At the r²SCAN+rVV10 level, a free-standing (110) slab of monoclinic (P21/c) ZrO2 with 8 cation layers (added O coverage of 3 per 39 Å² on each face, bound as peroxide) (remark: not checked against measurements; the k-mesh can miss a band edge) shows an ionisation energy (mean of both faces) of 6.92 eV, an average electron affinity (EA) of the top and bottom surfaces of 3.59 eV and a theoretical band gap (counting any surface states) of 3.33 eV.
At the one-shot HSE06 on r²SCAN+rVV10 orbitals and geometries level, a vacuum-separated Hf0.5Zr0.5O2 (101) slab containing 5 cation planes and constructed from the tetragonal structure (space group P42/nmc) (indices in the a, b, c = 3.6, 3.6, 5.2 Å setting, Hf/Zr alternating plane by plane, after adsorption of 4 H2O per side per 45 Å² cell) (remark: not checked against measurements; it may have no barrier to the lower form; sensitive to the arrangement of H; only metastable; the k-mesh can miss a band edge) shows an IP (surface with the higher vacuum level) of 6.59 eV, an IE (lower-E_vac face) of 6.56 eV, a χ (face with higher E_vac) of 1.01 eV, a lower-vacuum-level-side electron affinity of 0.98 eV and a theoretical band gap (counting any surface states) of 5.58 eV.
According to one-shot HSE06 on r²SCAN+rVV10 orbitals and geometries, a freestanding (001)-oriented rutile TiO2 (P42/mnm) film 10 cation layers thick ((2×2) surface cell of 84 Å², 8 H2O adsorbed per side) (remark: not checked against measurements; sensitive to the arrangement of H; the k-mesh can miss a band edge) has an ionisation energy (mean of both faces) of 6.85 eV.
According to HSE06 on r²SCAN+rVV10 geometries, a self-supporting (100)-cut sheet of orthorhombic HfO2 (polar space group Pmn2_1, No. 31) made up of 3 layers of cations (clean slab, indexed to a 3.4 × 5.1 × 3.8 Å bulk cell) (remark: not checked against measurements; it may have no barrier to the lower form; only metastable; the k-mesh can miss a band edge) has an ionisation energy (mean of both faces) of 5.86 eV, an average electron affinity (EA) of the top and bottom surfaces of 1.96 eV and a theoretical band gap (counting any surface states) of 3.90 eV.